First-principles data

NbZrO<sub>3</sub>N in P2<sub>1</sub> / HSE / calculated least direct gap: 3.85 eV
Ni<sub>4</sub>Ta<sub>3</sub>Sr<sub>3</sub> in Pbcm / r²SCAN (remark: the magnetic order is undecided) / largest atomic moment: 0.18 μB / magnetisation: 0.02 T / size of the spin polarisation at Fermi level: 2 %
VFeLi<sub>2</sub>O<sub>4</sub> in I-4m2 / r2SCAN+U / largest atomic moment: 3.92 μB / magnetisation: 0.00 T / lead of parallel spins over the best other order: -140 meV per magnetic atom
WRuCu<sub>2</sub>O<sub>6</sub> in P-1 / r²SCAN / formation energy: -1.37 eV/atom
Mo3Cr in P4/nmm, (203) surface / r²SCAN / surface energy: 3.14 J/m2
NiAl<sub>2</sub>P<sub>2</sub>S<sub>8</sub> in C2/m / r2SCAN+rVV10 / density: 2.77 g/cm³ / energy above competing phases: 35 meV/atom / cohesive energy: 4.07 eV/atom
SnCrS<sub>2</sub> in R-3m / r2SCAN with spin-orbit coupling in second variation / orbital moment of the most magnetic atom in r2SCAN: -0.019 μB
CoAg<sub>2</sub>Ge<sub>2</sub>Te<sub>5</sub> in Pc / r2SCAN+rVV10 / volume: 24.5 Å³/atom
TiHfS<sub>6</sub> in P-1 / r2SCAN+rVV10 / density: 4.45 g/cm³ / energy above competing phases: 8 meV/atom / cohesive energy: 5.02 eV/atom
Bi4As2Te3 in P-3m1 / r2SCAN+D4 / density: 8.05 g/cm³ / energy above competing phases: 28 meV/atom
FeSi in P21/c, (001) surface / r²SCAN / surface energy: 1.84 J/m2
HfTi2O5 in P21/c / r2SCAN+U / volume: 11.1 Å³/atom